| Compound | System | Theory | Remark | O K-edge XANES peak height (absolute cross section, peak 1 of 3) [Mb] | O K-edge absorption cross section at the 2nd of 3 peaks [Mb] | O K-edge XANES intensity at the top of peak 3 of 3 (as a cross section) [Mb] |
|---|---|---|---|---|---|---|
| amorphous InGaZnO4 | O atom (neighbours Ga at 1.81 Å (which has 4 O), Ga at 1.86 Å (4 O), In at 2.23 Å (6 O); 2.62 Å from the defect) at an O vacancy (charge +2; the missing O was bonded to 1 In, 1 Ga and 2 Zn; nearest metals Zn at 1.9 Å, Ga at 2.1 Å, Zn at 2.5 Å, In at 3.0 Å and Ga at 3.1 Å), 1 eV broadening, energy scale calibrated to ZnO's measured peak | r²SCAN with half a core hole | not checked against measurements; a learned potential made the glass | 1.06 | 0.97 | 0.64 |